hydroxylated monoclinic HfO2(-111), with 2.3 terminal OH and 2.3 bridging OH per nm², after adding 3.1 HF per nm², one impact of a neutral 25 eV Ar atom, normal incidence, aimed 0.1 Å from the highest Hf atom, on a line passing 0.69 Å from an F 0.3 Å above the top and 0.10 Å from an Hf 1.6 Å below the top, slab at 0 K, depths below the host's highest atom, negative above it
functional: r2SCAN molecular dynamics
remark: the total energy wasn't well conserved; one trajectory, not a mean
kinetic energy (KE) of the substrate atoms at a simulation time of 1.2 fs: 0.00 eV
kinetic energy (KE) of the substrate atoms at a simulation time of 7.1 fs: 0.00 eV
kinetic energy (KE) of the substrate atoms at a simulation time of 13 fs: 0.06 eV
kinetic energy (KE) of the substrate atoms at a simulation time of 20.4 fs: 3.55 eV
kinetic energy (KE) of the substrate atoms at a simulation time of 29.8 fs: 12.13 eV
kinetic energy (KE) of the substrate atoms at a simulation time of 42 fs: 11.38 eV

indium(III) phosphide (InP), O–P defect pair (O_P–P_In), charge +3, C3v symmetry, atom: the defect's P, with 1 O and 3 P as neighbours
functional: r²SCAN
highest single-atom vibrational wavenumber with all other atoms frozen: 671 cm-1
single-atom vibrational frequency along the axis of intermediate stiffness with all other atoms frozen: 347 cm-1
lowest principal Einstein frequency of the atom with the rest of the lattice held fixed: 347 cm-1

bare (110)-oriented Mo, band of the rock of CH3 bonded to C (mixed with the twist of CH2 bonded to C and three Mo; the lower in wavenumber of 2 such; one mode per cell) at the reacting site before the step Et* → CH2=CH2* + H* (earlier: Et is adsorbed alone), cell area 1.1 nm²
functional: PBEsol
remark: not checked against measurements
absolute IR intensity A per cell (E-field perpendicular to the surface): 0.0 km/mol

vacant O site in amorphous In–Zn oxide (In:Zn = 1:1), E_F − E_CBM = 0, Δμ = 0 with respect to ½O2
functional: HISS
remark: a learned potential made the glass; not checked against measurements
inter-sample standard deviation of the defect formation energy at its most stable site, charge +2: 0.31 eV

magnesia (MgO), Mg-site Nb, charge +1, spin 1, about D4h symmetry, nucleus: Nb with 6 O at 2.11 to 2.18 Å, part of the defect and with the most spin
functional: HSE06
remark: not checked against measurements
eQV_zz/h of the ⁹³Nb nucleus: 57.1 MHz
EFG asymmetry parameter η: 0.00

rutile titania, Ti-site Tc, charge -1, spin 1, about D2h symmetry, nucleus: Ti with 6 O at 1.92 to 1.98 Å, 3.6 Å from the atom with the most spin, mean of 4 alike
functional: HSE06
remark: not checked against measurements
e²qQ/h of ⁴⁷Ti: 12.8 MHz
EFG asymmetry parameter η: 0.53

platinum dialuminide (PtAl2) in Fm-3m, #225, CaF2 prototype, tensile axis ∥ [210], all other σ_ij = 0
functional: PBEsol
remark: past the first instability in r2SCAN
σ_true (tension, ε = 25%): 23.9 GPa
σ_true (tension, ε = 27.5%): 25.3 GPa
σ_true (tension, ε = 30%): 26.2 GPa
σ_true (tension, ε = 32.5%): 26.5 GPa
σ_true (tension, ε = 35%): 26.0 GPa
σ_true (tension, ε = 37.5%): 24.5 GPa

gallium(III) antimonide (GaSb), H interstitial defect, net charge +1 e
functional: r²SCAN
remark: rough, as an atom is too loosely held to be harmonic
on-site force constant of H along the softest direction: 0.4 eV/Å²
on-site IFC of H (intermediate axis): 0.4 eV/Å²
H self-force constant along the stiffest principal axis: 11.7 eV/Å²

interstitial Cl in amorphous In-Ga-Zn oxide (In:Ga:Zn = 3:2:1), mean over sites
functional: r2SCAN + transition-state theory
remark: a learned potential made the glass; not checked against measurements; a lower hop is often missed; one hop doesn't show how mobile it is
log₁₀(k/s⁻¹) for the lowest-barrier Cl hop to another site, q = -1, 100 °C: -4.5
log₁₀(k/s⁻¹) for the lowest-barrier Cl hop to another site, q = -1, 250 °C: 0.4
log₁₀(k/s⁻¹) for the lowest-barrier Cl hop to another site, q = -1, 400 °C: 3.1

ordered Mg0.75Cd0.25Te in P-43m, #215, Te-site F, ordered compound, μ_i set to the pure elements
functional: HSE06
remark: not checked against measurements
defect formation energy E^f for a mid-gap Fermi level: -2.38 eV
preferred defect charge q with the electron chemical potential at mid-gap: 1 e
formation energy in the +1 charge state with the Fermi level at the valence band maximum: -3.76 eV
formation energy in the -1 charge state with the Fermi level at the valence band maximum: 0.11 eV

a free-standing (112) film of 8 cation layers cut from tetragonal (P42/nmc) Hf0.5Zr0.5O2, indexed on a 3.6 × 3.6 × 5.2 Å cell, Hf and Zr in alternate planes, with 5 H2O taken up on each face per 37 Å² cell
functional: r2SCAN+rVV10
remark: not checked against measurements; it may have no barrier to the lower form; some molecules are loosely bound and turn easily; sensitive to the arrangement of H; only metastable
average cation Bader charge in cation layer 1 (counted from the surface with the higher vacuum level): 2.70 e
average cation Bader charge in cation layer 2 (counted from the surface with the higher vacuum level): 2.67 e
average cation Bader charge in cation layer 3 (counted from the surface with the higher vacuum level): 2.68 e
average cation Bader charge in cation layer 4 (counted from the surface with the higher vacuum level): 2.68 e
average cation Bader charge in cation layer 5 (counted from the surface with the higher vacuum level): 2.68 e
average cation Bader charge in cation layer 6 (counted from the surface with the higher vacuum level): 2.67 e

NiCp2 adsorbed on Ni/Si-terminated NiSi(111) precovered with 2.6 N(CH3)2 per nm², 1.54 nm² cell
functional: RPBE//rev-vdW-DF2
remark: the same calculation in rev-vdW-DF2 missed its lab check on clean surfaces
ΔE_ads (negative for stable adsorption): 0.73 eV
ΔE_ads relative to the clean surface (positive = weaker adsorption): 1.40 eV

regular Si-Si bond with added H and OH near the interface of SiO2 on Si0.75Ge0.25(001) strained to Si, 1.6 Å deep in Si0.75Ge0.25, measured from interface 1
functional: TASK
remark: one site in one model; one charge is only metastable; a lower structure may be missing; its depth differs with its charge; the same calculation in HSE06 missed its lab check
thermodynamic charge transition level ε(+2/+1) referenced to the Si0.75Ge0.25 valence band maximum: -0.67 eV
thermodynamic charge transition level ε(+2/0) referenced to the Si0.75Ge0.25 valence band maximum: -0.57 eV
thermodynamic charge transition level ε(+1/0) referenced to the Si0.75Ge0.25 valence band maximum: -0.48 eV

low-cristobalite SiO2(101) with 4.9 single silanol groups per square nanometre, reaction O-Co(C5H5)* + H2 → O-CoH* + CpH (co-reactant's ligand exchange; following O-H* + CoCp2 → O-Co(C5H5)* + CpH; the grafted Co is bonded to one O and one OH of the surface), 1.63 nm² surface cell
functional: RPBE//r2SCAN+rVV10
remark: r2SCAN+rVV10 missed its lab check on barriers; a spin crossing wasn't calculated; its electronic state is in doubt; the reference surface isn't in its lowest form
apparent barrier referenced to separated reactants: 0.43 eV

gas-phase dissociative electron attachment e⁻ + NiH(iPr-amd) → Ni(iPr-amd) + H⁻, iPr-amd: N,N'-diisopropylacetamidinato
functional: PBE0-D3(BJ)//ωB97X-D3(BJ)
remark: not checked against measurements
thermodynamic energy threshold E_thr at 0 K: 2.00 eV

tetragonal germanium oxide, N–H defect pair (N_O–H_i), charge +1, Cs symmetry, local vibrational mode: the 3rd highest of 3, a bend or wag of H across its bond to O
functional: r²SCAN
wave number within the harmonic approximation: 935 cm-1
harmonic frequency ω with an O atom 0.99 Å away from the defect's H labeled as ¹⁸O instead of ¹⁶O: 931 cm-1

gallium(III) nitride (GaN), In–vacancy defect pair (In_Ga–V_Ga), μ_tot(q = -2) = 1 μB, μ_tot(q = -3) = 0 μB
functional: HSE06
remark: such values missed their lab check
reorganization energy in charge state -2, from the optimized geometry of charge state -3: 0.52 eV
dimensionless Huang–Rhys coupling constant S for the defect relaxing in charge state -2 from its charge -3 geometry: 12
effective mode energy in charge state -2, one-dimensional -2/-3 configuration coordinate: 34 meV
reorganization energy in charge state -3, from the optimized geometry of charge state -2: 0.61 eV
dimensionless Huang–Rhys coupling constant S for the defect relaxing in charge state -3 from its charge -2 geometry: 14
effective mode energy in charge state -3, one-dimensional -2/-3 configuration coordinate: 37 meV

amorphous 2:3:1 indium-gallium-zinc oxide, O atom (bonded to 2 In and 1 Ga; 2.79 Å from the defect) at interstitial H (charge +1; as a hydroxyl; nearest metals Ga at 2.4 Å, Ga at 2.5 Å, Ga at 2.9 Å, Ga at 2.9 Å and In at 3.4 Å)
functional: HSE06 on r2SCAN geometries
remark: such values missed their lab check; a learned potential made the glass
nuclear quadrupole coupling constant C_Q of ¹⁷O: 4.88 MHz

amorphous Ga-Zn oxide (Ga:Zn = 1:2), Zn atom (bonded to 4 O; 3.97 Å from the defect) at an O vacancy (charge 0; the missing O was bonded to 1 Ga and 2 Zn; nearest metals Zn at 1.6 Å, Zn at 1.6 Å, Ga at 1.6 Å, Zn at 3.3 Å and Zn at 3.4 Å)
functional: r²SCAN
remark: such values missed their lab check; a learned potential made the glass
⁶⁷Zn quadrupolar coupling constant C_Q: -27.4 MHz
EFG asymmetry parameter η: 0.59

OH/H-terminated AlN(10-10) (one OH on each surface Al, one H on each surface N), band of the torsion of CH3 bonded to N (mixed with the skeletal bend at Hf bonded to three N and two O; 3 modes per cell) at the reacting site after the step O-H* + Hf(NMe2)4 → O-Hf(NMe2)3* + HNMe2, cell area 0.9 nm²
functional: rev-vdW-DF2
remark: the product may have lower forms; less sure, as it couples to atoms that were held
intensity-weighted band centre (harmonic): 314 cm-1

HF2⁻-induced splitting of AlCl2(H2O)-NHAl(OH)2(H2O) (AlN model cluster) at its Al–N bond under aqueous conditions, 3 additional explicit water molecules, 1 M etchant, pathway in which the metal first binds the incoming group
functional: ωB97M-V/C-PCM//B3LYP-D4
remark: this method missed its lab check; the change with temperature is unreliable; the metal has fewer neighbors than in many solids, so may react far more easily than its film; the metal may hold too few waters; ωB97M-V's barriers on metals are below measured ones; forms with a further bridge, which can be much lower, were left out
log10(k_Eyring/s⁻¹) per bond at 80 °C with 1 mol/L etchant: 7.5

zinc blende carborundum, P–H defect pair (P_Si–H_i), 3C polytype, charge 0, C3v symmetry
functional: r²SCAN
remark: the defect has a further local mode, which wasn't calculated
length of the defect's P-H bond: 1.750 Å
net μ_spin: 0 Bohr magnetons

zirconium mononitride (ZrN) in Fm-3m, #225, B bound to the Zr vacancy
functional: PBEsol on rescaled r2SCAN geometries
remark: not checked against measurements
base-10 logarithm of the number of vacancies per host atom needed to bind half of the boron atoms at 100 °C: -31.0
base-10 logarithm of the number of vacancies per host atom needed to bind half of the boron atoms at 400 °C: -17.3
base-10 logarithm of the number of vacancies per host atom needed to bind half of the boron atoms at 800 °C: -10.9

amorphous 1:4:1 indium-gallium-zinc oxide, O atom (bonded to 1 Ga and 2 Zn; 2.89 Å from the defect) at an O vacancy holding two H (charge 0; as two H on metals; the missing O was bonded to 3 Ga; nearest metals Ga at 2.1 Å, Ga at 2.3 Å, Ga at 2.9 Å, Zn at 3.0 Å and Ga at 3.2 Å)
functional: r²SCAN
remark: such values missed their lab check; a learned potential made the glass; includes a lasting rearrangement of the glass
nuclear quadrupole coupling constant C_Q of ¹⁷O: 4.90 MHz
EFG asymmetry parameter η: 0.72